Calculated properties

ThAs<sub>3</sub>N (space group P2<sub>1</sub>/m) was studied in r2SCAN+rVV10, where its ρ<sub>calc</sub> equals 7.07 g/cm3, its energy above the convex hull of competing phases equals 78 meV per atom, its E<sub>coh</sub> per atom equals 4.93 eV/atom and its density of states at the Fermi level equals 0.03 per eV per atom.

Within r2SCAN, Al<sub>2</sub>GaGe<sub>2</sub>As<sub>3</sub> (space group R3m) is found to have a ρ<sub>calc</sub> of 4.47 g/cm3, an energy above the convex hull of competing phases of 26 meV per atom and an E<sub>coh</sub> per atom of 3.70 eV/atom.

TcBiO<sub>5</sub> (space group P-1) was studied in rev-vdW-DF2, where its ρ<sub>calc</sub> equals 5.08 g/cm3.

Within r2SCAN+rVV10, HfGa23Al8Sb32 (space group Imm2) is found to have a ρ<sub>calc</sub> of 5.30 g/cm3, an energy above the convex hull of competing phases of 43 meV per atom, an E<sub>coh</sub> per atom of 3.25 eV/atom and a density of states at the Fermi level of 0.05 per eV per atom.

In<sub>8</sub>Cu<sub>16</sub>PbB<sub>7</sub>Se<sub>31</sub>Cl (space group P1) was studied in r2SCANh, where its ρ<sub>calc</sub> equals 5.77 g/cm3 and its energy above the convex hull of competing phases equals 52 meV per atom.

InNi<sub>2</sub>Sb (space group P-6m2) was studied in r2SCAN, where its ρ<sub>calc</sub> equals 8.61 g/cm3, its energy above the convex hull of competing phases equals 41 meV per atom, its E<sub>coh</sub> per atom equals 3.77 eV/atom and its density of states at the Fermi level equals 0.50 per eV per atom.

Cu<sub>5</sub>Sb<sub>2</sub> (space group Ibam) was studied in r2SCAN, where its ρ<sub>calc</sub> equals 8.74 g/cm3, its energy above the convex hull of competing phases equals 93 meV per atom, its E<sub>coh</sub> per atom equals 3.41 eV/atom and its density of states at the Fermi level equals 0.30 per eV per atom.

Within r2SCANh, BaRu2Zn9 (space group I41/amd) is found to have a ρ<sub>calc</sub> of 7.70 g/cm3 and an energy above the convex hull of competing phases of 72 meV per atom.